First-principles data

compound	symmetry	case	functional	remark	result
HgCd2S3	P63mc	-	r2SCAN+rVV10	-	formation energy -0.64 eV/atom
Pd7Co	Fm-3m	-	DFT (PBEsol)	doubtful	density of states within about 0.2 eV of the Fermi level 1.698 states/eV per atom
Hf2CrMn3	R-3m	+1.5% uniaxial strain along [1-100], other dimensions held	r2SCAN meta-GGA	doubtful	magnetic moment 0.60 μB/atom
CuBSe2	C2/m	-	GAM	-	density of states within about 0.4 eV of the Fermi level 0.270 states/eV per atom